| formula | case | method | remark | result |
|---|---|---|---|---|
| the reaction CH3CH2OH* → CH3CH2O* + H* on Ir(111) precovered with 2.9 PF3 per nm² | 1.03 nm² cell | harmonic transition-state theory on optB88-vdW//rev-vdW-DF2 | the same calculation in rev-vdW-DF2 missed its lab check on clean surfaces' barriers | log10 of the forward rate coefficient in s⁻¹ at 200 °C 6.8; log10 of the forward rate coefficient in s⁻¹ at 300 °C 7.8; log10 of the forward rate coefficient in s⁻¹ at 400 °C 8.5; log10(k_rev/s⁻¹) at 300 °C, per site at unit coverages 8.8 |
| the reaction Cu(hfac)(cod)* → Cu(cod)* + hfac* on Al-terminated θ-CuAl2(001) precovered with 1.6 hfac per nm² | 1.83 nm² cell, cod: 1,5-cyclooctadiene, hfac: hexafluoroacetylacetonate | harmonic transition-state theory on optB88-vdW//rev-vdW-DF2 | the same calculation in rev-vdW-DF2 missed its lab check on clean surfaces' barriers; the surface itself rearranges; the layer rearranges into a higher form than its reference, and a lower one may exist; an adsorbed state may be short-lived; it may split as it lands; the barrier may be far too high, as the path may not begin at the reactant's lowest pose; may be too fast, as any rise to the separated fragments isn't counted | log10 of the forward rate coefficient in s⁻¹ at 200 °C 2.5; log10 of the forward rate coefficient in s⁻¹ at 300 °C 4.5; log10 of the forward rate coefficient in s⁻¹ at 400 °C 5.8 |
| dissociation of adsorbed Rh(CF3C(O)CC(CF3)O) into Rh* and CF3C(O)CC(CF3)O* on Rh(100) | - | harmonic transition-state theory on RPBE//rev-vdW-DF2 | a bond is so stretched that an adsorbate may be little more than its pieces; a ligand is bound by another atom than usual | log10 of the forward rate coefficient in s⁻¹ at 200 °C 6.3; log10 of the forward rate coefficient in s⁻¹ at 300 °C 7.4; log10 of the forward rate coefficient in s⁻¹ at 400 °C 8.2 |
| reaction N2H4* → 2 NH2* on Ru(0001) precovered with 2.9 tmm per nm² | 1.02 nm² cell, tmm: trimethylenemethane | harmonic transition-state theory on optB88-vdW//rev-vdW-DF2 | the same calculation in rev-vdW-DF2 missed its lab check on clean surfaces' barriers | log10 of the forward rate coefficient in s⁻¹ at 200 °C 10.5; log10 of the forward rate coefficient in s⁻¹ at 300 °C 11.0; log10 of the forward rate coefficient in s⁻¹ at 400 °C 11.3; log10(k_rev/s⁻¹) at 300 °C, per site at unit coverages -6.3 |